First-principles data

clean Si(001)-2x1, rebonded SB-stepped, reaction GeH4(g) → GeH3* + H* (dissociative adsorption) at two neighbouring rebonded atoms at a step's foot (bare Si and bare Si), lateral cell area of 4.73 nm²
functional: rev-vdW-DF2//r2SCAN+rVV10
remark: not checked against measurements; other bonds change too; the steps were kept buckled, though a level form with spins is lower in some methods
adsorption energy before reaction (negative if bound): -0.50 eV

hydroxylated α-cristobalite SiO2(101) with 4.9 single silanols per nm², etch step (*CH2)2(*O)SiF + H2O(g) → (*CH2)(*O)SiF(OH) + *CH3 (H2O breaking the Si-C back bond; CH2 in place of two of the site's O neighbours), A = 1.63 nm² per surface cell
functional: ωB97M-V//r2SCAN+rVV10
remark: not checked against measurements
adsorption energy before reaction (negative if bound): -0.55 eV
reaction energy (from the separated reactants to the product): -0.56 eV

AlN (10-10) surface, OH:Al = 1:1 and H:N = 1:1 in the top layer, OH on Al and H on N, reaction O-H* + MoO2Cl2 → O-MoO2Cl* + HCl (first ligand exchange), lateral cell area of 0.93 nm²
functional: rev-vdW-DF2//r2SCAN+rVV10
remark: not checked against measurements
adsorption energy before reaction (negative if bound): -1.28 eV
reaction energy (from the separated reactants to the separated products): -0.33 eV
reaction energy (from the separated reactants to the separated products, at the best site found): -0.39 eV
reaction energy (from the separated reactants to the adsorbed products, before desorption): -0.57 eV
desorption energy of the gaseous product: 0.25 eV

H-passivated Ge(111), reaction SiH4(g) + H* → SiH3* + H2(g) (exchange with a surface group; the molecule's Si atom gives one of its own H atoms to the leaving group, and takes the surface's) at a surface Ge atom, lateral cell area of 1.25 nm²
functional: HSE06-D3(BJ)//r2SCAN+rVV10
remark: not checked against measurements
adsorption energy before reaction (negative if bound): -0.23 eV
reaction energy (from the separated reactants to the separated products): -0.41 eV
reaction energy (from the separated reactants to the adsorbed products, before desorption): -0.46 eV
desorption energy of the gaseous product: 0.06 eV

pristine amorphous HfO2 surface, etch step CF3I(g) → CF3 (on 1 Hf and 1 O) + I (on 1 Hf) (CF3I breaking its C-I bond), A = 1.19 nm² per surface cell
functional: HSE06-D3(BJ)//r2SCAN+rVV10
remark: not checked against measurements; one patch of a glass that a learned potential made
adsorption energy before reaction (negative if bound): -0.98 eV
reaction energy (from the separated reactants to the product): -2.34 eV

β-Si3N4(0001) surface with 6.0 F atoms and 6.0 NH groups per nm², etch step (*N)2(*NH)SiF + CH3F(g) → (*N)2SiF2 + *NH(CH3) (CH3F breaking the Si-N back bond (to *NH)), 1.50 nm² slab model
functional: HSE06-D3(BJ)//r2SCAN+rVV10
remark: not checked against measurements
adsorption energy before reaction (negative if bound): -0.32 eV
reaction energy (from the separated reactants to the product): 2.12 eV

H-covered silicon (001) surface with 2×1 periodicity, apart from the reaction site, containing one subsurface Ga atom just under the reaction site, reaction SiHCl3(g) → SiHCl2* + Cl* (dissociative adsorption) at the two atoms of one dimer (bare Si and bare Si), lateral cell area of 2.36 nm²
functional: r2SCAN+rVV10
remark: not checked against measurements
adsorption energy before reaction (negative if bound): -0.36 eV
reaction energy (from the separated reactants to the product): -1.70 eV

clean Ge(001)-(2×1) capped with a single atomic layer of Si, reaction SiHCl3(g) → SiHCl2* + Cl* (dissociative adsorption; the two halves go to facing atoms of two dimer rows) at whichever two nearby dimer atoms give the lowest path (bare Si and bare Si), lateral cell area of 2.56 nm²
functional: r2SCAN+rVV10
remark: not checked against measurements
adsorption energy before reaction (negative if bound): -0.48 eV
reaction energy (from the separated reactants to the product): -1.86 eV
reaction energy (from the separated reactants to the product, at the best site found): -2.45 eV